First-principles data

[r2SCAN+SOC] Ca-Cu-In compound CaCu4In [F-43m], neutral In on the Cu site (In_Cu), 24-atom cell: mean density of states in a window of roughly ±0.4 eV centred on EF = 0.304 states/eV per atom
[HISS] Pd-Cu compound Pd7Cu3 [C2/m], neutral H interstitial (H_i), 30-atom cell: mean density of states in a window of roughly ±0.4 eV centred on EF = 0.522 states/eV per atom
[LDA] Cu-Zn-Sn compound Cu4Zn8Sn [C2/m]: mean density of states in a window of roughly ±0.4 eV centred on EF = 0.288 states/eV per atom
[PBEsol] Sc4As3Te [P63/mmc]: mean density of states in a window of roughly ±0.4 eV centred on EF = 0.301 states/eV per atom, VRH shear modulus G = 55.01 GPa, E_Hill = 136.2 GPa, elastic modulus C11 = 149.9 GPa, elastic modulus C12 = 51.31 GPa, elastic modulus C13 = 60.50 GPa
[r2SCAN+SOC] TaV2Si6 [C222], neutral V vacancy, 36-atom cell: mean density of states in a window of roughly ±0.4 eV centred on EF = 0.357 states/eV per atom
[BEEF-vdW] nickel silver indium antimonide Ni3Ag6InSb [Cm]: mean density of states in a window of roughly ±0.4 eV centred on EF = 0.493 states/eV per atom
[vdW-DF2] zirconium titanium nitride ZrTi2N3 [I4/mmm], neutral Ti vacancy (V_Ti), 30-atom cell: mean density of states in a window of roughly ±0.4 eV centred on EF = 0.311 states/eV per atom
[r2SCAN+rVV10] zinc carbide ZnC [P63/mmc]: mean density of states in a window of roughly ±0.4 eV centred on EF = 0.137 states/eV per atom
[vdW-DF-cx] D019 WCo3 [P63/mmc], Nb substituting for W, 1 in 6: mean density of states in a window of roughly ±0.4 eV centred on EF = 0.893 states/eV per atom, DOS spin polarization near EF = -4.27 %, total spin moment per cell = 3.755 μB, maximum local spin moment = 0.257 μB
[SG4] La-Ir-Co-Pt compound La6IrCoPt2 [R3], neutral interstitial Pt (Pt_i), 30-atom cell: mean density of states in a window of roughly ±0.4 eV centred on EF = 0.757 states/eV per atom
[HSE12] Fe-Co-Ga compound FeCo3Ga4 [P4/mmm]: mean density of states in a window of roughly ±0.4 eV centred on EF = 0.238 states/eV per atom, DOS spin polarization near EF = -23.12 %, maximum local spin moment = 3.154 μB
[HSE06] Co-Pt-Al compound CoPt2Al4 [R-3m], neutral Pt vacancy (V_Pt), 28-atom cell: mean density of states in a window of roughly ±0.4 eV centred on EF = 0.170 states/eV per atom
[PBEsol] Zr-Cu compound ZrCu5 [P6/mmm]: mean density of states in a window of roughly ±0.4 eV centred on EF = 0.701 states/eV per atom
[HSE06] hexagonal ZrO [P-62m]: mean density of states in a window of roughly ±0.4 eV centred on EF = 0.023 states/eV per atom
[SOGGA] indium gold germanide InAu7Ge2 [I4/mmm], Ni dopant on an Au site (Ni_Au) (4-fold site), 14.3% Ni: mean density of states in a window of roughly ±0.4 eV centred on EF = 0.405 states/eV per atom
[PBEsol] strontium gold copper arsenide Sr2AuCu3As4 [P-4m2], P dopant on an As site (P_As) (site 1 of 3), 1 in 16: mean density of states in a window of roughly ±0.4 eV centred on EF = 0.335 states/eV per atom